Computed values

Crystal	Symmetry	Case	measured	Method	Remark	Result
AgBS2	-	thin film exposing the (001) face, ~9 Å thick, indexed on the ordered crystal's axes, outermost S replaced by Te	-	HSE12	-	E_vac − E_VBM 6.4 eV
trigonal Nb3MoCo8	No. 156	copper incorporated on the cobalt sublattice (site 4 of 4), 12.5% Cu substitution	-	r2SCAN	-	lattice constant a 4.780 Å; c lattice constant 7.806 Å; average of the 6 shortest interatomic distances from the doping site 2.418 Å; relative change in volume per atom 0.600 %
Ca2FeReO6	P21/c	(010) surface, 8.3 Å film	-	HSE06	doubtful	maximum local spin moment 3.986 μ_B
tetragonal PdAuSn	No. 107	(110) surface, film thickness 7.5 Å	-	LDA	doubtful	work function Φ 4.8 eV
Ba4P2S	I41/amd	N substituting for P, 1 in 8	-	HSE06	-	calculated maximum bandgap in the neighbourhood of the Fermi energy 1.746 eV; calculated E_gap (HOMO-LUMO) 1.746 eV
tetragonal HfZrPd2Cu2Al2	No. 115	gallium incorporated on the aluminum sublattice (site 1 of 2), 1/8 substitution	-	r²SCAN+SOC	doubtful: it includes the strain energy of another functional's geometry	substitution energy E_sub 0.3 eV
monoclinic Rb2TaF2Br4	No. 12	selenium incorporated on the bromine sublattice (site 2 of 2), 1/16 substitution	-	HSE06	-	substitution energy E_sub 0.1 eV
ThCr2Si2-type BaRu2As2	-	-	-	r2SCAN	-	V/N 22 A^3/atom
cubic TiCu2	No. 227	palladium incorporated on the copper sublattice, 1/16 substitution	-	r2SCAN	-	DOS within ~0.4 eV of EF 0.826 states/eV per atom; spin polarization near EF 25.82 %; total spin magnetic moment of the cell 15.45 μ_B; maximum local spin moment 1.401 μ_B
tetragonal Al4PAsSb2	No. 82	neutral aluminum vacancy defect, 40-atom simulation cell	-	HSE06	-	calculated maximum bandgap in the neighbourhood of the Fermi energy 0.902 eV; calculated E_gap (HOMO-LUMO) 0.000 eV
cubic TiNbVSn	No. 216	(110) surface, film thickness 9.1 Å	-	PBEsol	-	surface formation energy 1.9 J/m²
zinc-blende gallium(III) nitride	-	zirconium incorporated on the gallium sublattice, 1/16 substitution	-	r2SCAN	-	lattice constant a 4.556 Å; average of the 4 shortest interatomic distances from the doping site 2.064 Å; relative change in volume per atom 3.337 %
monoclinic Sr2Sc2O5	No. 12	(010) surface, film thickness 4.1 Å	-	PBEsol	-	surface formation energy 1.0 J/m²
ZrTa2NbN4	P-6m2	(11-20) surface, 4.5 Å film	-	HSE06	doubtful: it includes the strain energy of another functional's geometry	surface formation energy 2.6 J/m²
monoclinic Ag2Cu7	No. 12	-	-	HSE06	-	calculated band gap 0.0 eV
HfWRuC	P-6m2	neutral W vacancy, 32-atom cell, from the pure elements	-	MACE-MPA-0 (machine-learned potential)	-	defect formation energy 3.3 eV
monoclinic MgZrSi2O7	No. 5	neutral oxygen vacancy defect (site 2 of 4), 33-atom simulation cell	-	HSE06	-	calculated maximum bandgap in the neighbourhood of the Fermi energy 3.573 eV; calculated E_gap (HOMO-LUMO) 3.573 eV
Y5SiSe5	C2/m	-	-	PET-MAD-S 1.6 (machine-learned potential)	-	V/N 27 A^3/atom
monoclinic Ca2Fe2Ge2N	No. 12	-	-	BEEF-vdW	-	DOS within ~0.4 eV of EF 0.523 states/eV per atom
monoclinic ZrSn4S10	No. 12	2D sheet, 2-layer-thick film	-	HSE06+D3(BJ)	-	calculated direct gap Eg,dir 2.215 eV
infinite-layer SrCuO2	No. 123	sodium incorporated on the strontium sublattice, 1/8 substitution	-	SevenNet-l3i5 (machine-learned potential)	-	substitution energy E_sub 3.6 eV
wolframite nickel(II) tungstate	-	selenium incorporated on the oxygen sublattice (next to 1 Ni and 2 W), 1/16 substitution	undoped NiWO4 (wolframite, P2/c): band gap 2.97 eV	HISS	not the ground state	calculated maximum bandgap in the neighbourhood of the Fermi energy 3.027 eV; calculated E_gap (HOMO-LUMO) 3.027 eV; total spin magnetic moment of the cell 8 μ_B; maximum local spin moment 1.792 μ_B
AgZnPS4	I-4	(100) surface, 8.5 Å film	-	r2SCAN	-	conduction band minimum below the vacuum level 3.5 eV
trigonal ScPd2AgGa2	No. 164	-	-	r²SCAN+D3(BJ)	-	V/N 16 A^3/atom